DFT results

With r2SCAN, we obtain for La2Au4Zn3Ge (P-4m2) a ratio of absorption cross-section to particle volume for a small sphere suspended in water at wavelengths of 400 to 700 nm of 23 μm²/μm³ and a ratio of absorption cross-section to particle volume for a small sphere suspended in water at wavelengths of 700 to 1350 nm of 4.9 μm²/μm³.

Calculations on orthorhombic ordered TlI0.25Cl0.75 (Cmmm, orthorhombic) with r²SCAN+rVV10 yield an E_form of -1.04 eV/atom.